Calculated properties

[r2SCAN+rVV10] ullmannite-type BiIrS: formation energy per atom = -0.36 eV atom⁻¹